compound; space group; case; method; remark; result
single Ir atom on suspended monolayer h-BN with a B monovacancy, 4% biaxial tension applied; -; -; rev-vdW-DF2 on r²SCAN+rVV10 geometries; the same calculation in r2SCAN+rVV10 missed its lab check; "−ΔE_ads at the most stable site, relative to the free atom 9.85 eV; E_TS (through-sheet penetration, free atom = 0) -8.76 eV; energy change from an adatom on the pristine sheet to the most stable site -8.28 eV; energy change from an adatom on the pristine sheet to the transition state for crossing the sheet -7.18 eV"
Cu; Fm-3m; C_i–F_Cu defect pair, 108-site supercell, pair distance 3.44 Å, no shared host neighbors, C coordinated to 6 Cu; RPBE on rescaled r²SCAN geometries; not checked against measurements; E_bind (> 0 attractive, < 0 repulsive) 0.193 eV
Al; Fm-3m; pair of boron and nitrogen interstitials, supercell with 108 lattice sites; r2SCAN; not checked against measurements; binding energy of the lowest-energy configuration found (positive = attractive) 0.278 eV
single Y atom on free-standing monolayer 1H-WS2 with a V_WS3 vacancy complex (one W and three neighbouring S, cut from the upper face); -; -; HSE06+rVV10 on r²SCAN+rVV10 geometries; the same calculation in r2SCAN+rVV10 missed its lab check; "−ΔE_ads at the most stable site, relative to the free atom 7.02 eV; E_TS (through-sheet penetration, free atom = 0) -6.26 eV; energy change from an adatom on the pristine sheet to the most stable site -5.18 eV; energy change from an adatom on the pristine sheet to the transition state for crossing the sheet -4.42 eV"
single Pb atom on freestanding 1H-WS2 monolayer with an S divacancy formed by removing the top and bottom S atoms of one column; -; -; RPBE on r²SCAN+rVV10 geometries; the same calculation in r2SCAN+rVV10 missed its lab check; "−ΔE_ads at the most stable site, relative to the free atom 1.81 eV; E_TS (through-sheet penetration, free atom = 0) 4.28 eV; energy change from an adatom on the pristine sheet to the most stable site -1.38 eV; energy change from an adatom on the pristine sheet to the transition state for crossing the sheet 4.71 eV"
one Mo atom on defect-free freestanding single-layer 1T-TiS2; -; -; RPBE on r²SCAN+rVV10 geometries; the same calculation in r2SCAN+rVV10 missed its lab check; "−ΔE_ads at the most stable site, relative to the free atom 4.54 eV; E_TS (through-sheet penetration, free atom = 0) -2.87 eV"
one Pb atom on defect-free freestanding single-layer 1T-ZrS2; -; -; r²SCAN+rVV10; "this method missed its lab check; may not be converged"; "−ΔE_ads at the most stable site, relative to the free atom 2.33 eV; E_TS (through-sheet penetration, free atom = 0) 2.26 eV; E_f at the lowest-energy site (μ_Pb = bulk Pb) 0.77 eV; energy relative to bulk Pb at the transition state for passing through 5.36 eV"
Ca adatom on free-standing graphene with a tetravacancy (one C and its three nearest neighbours removed); -; -; r²SCAN+rVV10; this method missed its lab check; "−ΔE_ads at the most stable site, relative to the free atom 4.36 eV; E_TS (through-sheet penetration, free atom = 0) -3.62 eV; E_f at the lowest-energy site (μ_Ca = bulk Ca) -2.12 eV; energy relative to bulk Ca at the transition state for passing through -1.39 eV; energy change from an adatom on the pristine sheet to the most stable site -3.16 eV; energy change from an adatom on the pristine sheet to the transition state for crossing the sheet -2.43 eV"
single chromium adatom on suspended monolayer MoSe2 (1H polytype) without defects; -; -; rev-vdW-DF2 on r²SCAN+rVV10 geometries; the same calculation in r2SCAN+rVV10 missed its lab check; "−ΔE_ads at the most stable site, relative to the free atom 1.14 eV; E_TS (through-sheet penetration, free atom = 0) 0.00 eV"
one Hf atom on defect-free freestanding single-layer GaS; -; -; rev-vdW-DF2 on r²SCAN+rVV10 geometries; "the same calculation in r2SCAN+rVV10 missed its lab check; may not be converged; a lower state that displaces an atom of the sheet isn't counted"; −ΔE_ads at the most stable site, relative to the free atom 3.03 eV
one W atom on defect-free freestanding single-layer GaSe; -; -; RPBE on r²SCAN+rVV10 geometries; the same calculation in r2SCAN+rVV10 missed its lab check; −ΔE_ads at the most stable site, relative to the free atom 3.75 eV
one Au atom on free-standing monolayer 1T-ZrS2 with one S vacancy in the upper face; -; -; rev-vdW-DF2 on r²SCAN+rVV10 geometries; the same calculation in r2SCAN+rVV10 missed its lab check; "−ΔE_ads at the most stable site, relative to the free atom 3.93 eV; E_TS (through-sheet penetration, free atom = 0) -1.21 eV; energy change from an adatom on the pristine sheet to the most stable site -2.39 eV; energy change from an adatom on the pristine sheet to the transition state for crossing the sheet 0.33 eV"
one Cd atom on free-standing graphene with a 21.8° tilt boundary of pentagons and heptagons; -; -; HSE06+rVV10 on r²SCAN+rVV10 geometries; the same calculation in r2SCAN+rVV10 missed its lab check; "−ΔE_ads at the most stable site, relative to the free atom 0.18 eV; E_TS (through-sheet penetration, free atom = 0) 10.11 eV; energy change from an adatom on the pristine sheet to the most stable site 0.00 eV; energy change from an adatom on the pristine sheet to the transition state for crossing the sheet 10.29 eV"
individual Co atom on a free-standing 1H-WS2 membrane with a single-atom W vacancy; -; -; HSE06+rVV10 on r²SCAN+rVV10 geometries; the same calculation in r2SCAN+rVV10 missed its lab check; "−ΔE_ads at the most stable site, relative to the free atom 7.22 eV; energy change from an adatom on the pristine sheet to the most stable site -6.09 eV"
Fe adatom on free-standing graphene with a tetravacancy (one C and its three nearest neighbours removed); -; -; HSE06+rVV10 on r²SCAN+rVV10 geometries; the same calculation in r2SCAN+rVV10 missed its lab check; "−ΔE_ads at the most stable site, relative to the free atom 3.33 eV; energy change from an adatom on the pristine sheet to the most stable site -3.19 eV"
Al adatom on a free-standing 1T-TiS2 monolayer containing a single top-layer S vacancy; -; -; RPBE on r²SCAN+rVV10 geometries; "the same calculation in r2SCAN+rVV10 missed its lab check; a site away from the opening is lower"; "−ΔE_ads at the most stable site, relative to the free atom 2.69 eV; energy change from an adatom on the pristine sheet to the most stable site 0.21 eV"
one Na atom on defect-free freestanding single-layer GaS; -; -; RPBE on r²SCAN+rVV10 geometries; the same calculation in r2SCAN+rVV10 missed its lab check; "−ΔE_ads at the most stable site, relative to the free atom 0.49 eV; E_TS (through-sheet penetration, free atom = 0) 1.80 eV"
one Pd atom on free-standing monolayer 1H-MoS2 with a vacancy of one Mo and all its six S neighbours; -; -; rev-vdW-DF2 on r²SCAN+rVV10 geometries; "the same calculation in r2SCAN+rVV10 missed its lab check; the empty opening is metastable"; "−ΔE_ads at the most stable site, relative to the free atom 5.65 eV; energy change from an adatom on the pristine sheet to the most stable site -3.30 eV"
Ga (single atom) / free-standing 1L h-BN with one V_N; -; -; r²SCAN+rVV10; this method missed its lab check; "−ΔE_ads at the most stable site, relative to the free atom 2.09 eV; E_TS (through-sheet penetration, free atom = 0) 1.30 eV; E_f at the lowest-energy site (μ_Ga = bulk Ga) 0.94 eV; energy relative to bulk Ga at the transition state for passing through 4.33 eV; energy change from an adatom on the pristine sheet to the most stable site -1.77 eV; energy change from an adatom on the pristine sheet to the transition state for crossing the sheet 1.63 eV"
one Bi atom on defect-free freestanding single-layer GaSe; -; -; r²SCAN+rVV10; this method missed its lab check; "−ΔE_ads at the most stable site, relative to the free atom 0.23 eV; E_TS (through-sheet penetration, free atom = 0) 2.30 eV; E_f at the lowest-energy site (μ_Bi = bulk Bi) 2.31 eV; energy relative to bulk Bi at the transition state for passing through 4.85 eV"
one V atom on free-standing pristine monolayer h-BN; -; -; RPBE on r²SCAN+rVV10 geometries; the same calculation in r2SCAN+rVV10 missed its lab check; "−ΔE_ads at the most stable site, relative to the free atom 0.28 eV; E_TS (through-sheet penetration, free atom = 0) 4.33 eV"
Ru; P63/mmc; O–O interstitial–interstitial complex, supercell: 96 sites, separation: 1.95 Å, shared host neighbors: 3, Ru neighbors of each O: 4; PBEsol on rescaled r²SCAN geometries; "not checked against measurements; the interaction reaches far, so further shells and periodic images may matter"; E_bind (> 0 attractive, < 0 repulsive) -2.228 eV
lone Mo adatom on a suspended 1H-MoS2 sheet, one layer thick, with a 21.8° tilt boundary of pentagons and heptagons with S-S bonds; -; -; rev-vdW-DF2 on r²SCAN+rVV10 geometries; the same calculation in r2SCAN+rVV10 missed its lab check; "−ΔE_ads at the most stable site, relative to the free atom 7.87 eV; energy change from an adatom on the pristine sheet to the most stable site -6.16 eV"
one Zn atom on free-standing monolayer 1H-WSe2 with two neighbouring Se vacancies in the upper face; -; -; r²SCAN+rVV10; this method missed its lab check; "−ΔE_ads at the most stable site, relative to the free atom 0.97 eV; E_TS (through-sheet penetration, free atom = 0) 1.93 eV; E_f at the lowest-energy site (μ_Zn = bulk Zn) 0.71 eV; energy relative to bulk Zn at the transition state for passing through 3.62 eV; energy change from an adatom on the pristine sheet to the most stable site -0.79 eV; energy change from an adatom on the pristine sheet to the transition state for crossing the sheet 2.12 eV"
isolated Sn atom on free-standing monolayer h-BN with a four-atom hole (one N and its 3 neighbours) passivated by one H on each of its 6 rim atoms; -; -; HSE06+rVV10 on r²SCAN+rVV10 geometries; the same calculation in r2SCAN+rVV10 missed its lab check; "−ΔE_ads at the most stable site, relative to the free atom 0.66 eV; E_TS (through-sheet penetration, free atom = 0) 1.15 eV; energy change from an adatom on the pristine sheet to the most stable site -0.13 eV; energy change from an adatom on the pristine sheet to the transition state for crossing the sheet 1.68 eV"
one Co atom on defect-free freestanding single-layer 1T-SnS2; -; -; HSE06+rVV10 on r²SCAN+rVV10 geometries; the same calculation in r2SCAN+rVV10 missed its lab check; "−ΔE_ads at the most stable site, relative to the free atom 2.92 eV; E_TS (through-sheet penetration, free atom = 0) -0.60 eV"
one Mn atom on free-standing monolayer 1H-WSe2 with a vacancy of one W and three of its Se neighbours (cut from the upper face); -; -; RPBE on r²SCAN+rVV10 geometries; the same calculation in r2SCAN+rVV10 missed its lab check; "−ΔE_ads at the most stable site, relative to the free atom 3.85 eV; E_TS (through-sheet penetration, free atom = 0) -3.73 eV; energy change from an adatom on the pristine sheet to the most stable site -3.94 eV; energy change from an adatom on the pristine sheet to the transition state for crossing the sheet -3.82 eV"
individual Ti atom on a free-standing 1H-MoTe2 membrane with a single-atom Mo vacancy; -; -; RPBE on r²SCAN+rVV10 geometries; the same calculation in r2SCAN+rVV10 missed its lab check; "−ΔE_ads at the most stable site, relative to the free atom 8.94 eV; energy change from an adatom on the pristine sheet to the most stable site -7.50 eV"
single Hf atom on freestanding monolayer h-BN with a tetravacancy (one B and its three nearest neighbours missing); -; -; rev-vdW-DF2 on r²SCAN+rVV10 geometries; the same calculation in r2SCAN+rVV10 missed its lab check; "−ΔE_ads at the most stable site, relative to the free atom 3.57 eV; energy change from an adatom on the pristine sheet to the most stable site -2.80 eV"
single Ta atom on free-standing monolayer 1H-WS2 with a V_WS3 vacancy complex (one W and three neighbouring S, cut from the upper face); -; -; rev-vdW-DF2 on r²SCAN+rVV10 geometries; the same calculation in r2SCAN+rVV10 missed its lab check; "−ΔE_ads at the most stable site, relative to the free atom 10.04 eV; E_TS (through-sheet penetration, free atom = 0) -9.06 eV; energy change from an adatom on the pristine sheet to the most stable site -7.81 eV; energy change from an adatom on the pristine sheet to the transition state for crossing the sheet -6.82 eV"
one V atom on free-standing monolayer 1H-WS2 with two S vacancies, one in each face and as close as they can be; -; -; rev-vdW-DF2 on r²SCAN+rVV10 geometries; the same calculation in r2SCAN+rVV10 missed its lab check; "−ΔE_ads at the most stable site, relative to the free atom 3.79 eV; E_TS (through-sheet penetration, free atom = 0) -0.84 eV; energy change from an adatom on the pristine sheet to the most stable site -1.59 eV; energy change from an adatom on the pristine sheet to the transition state for crossing the sheet 1.37 eV"
Na single atom + V_S(top) in free-standing 1H-MoS2 monolayer; -; -; RPBE on r²SCAN+rVV10 geometries; the same calculation in r2SCAN+rVV10 missed its lab check; "−ΔE_ads at the most stable site, relative to the free atom 1.96 eV; E_TS (through-sheet penetration, free atom = 0) 5.73 eV; energy change from an adatom on the pristine sheet to the most stable site -1.09 eV; energy change from an adatom on the pristine sheet to the transition state for crossing the sheet 6.60 eV"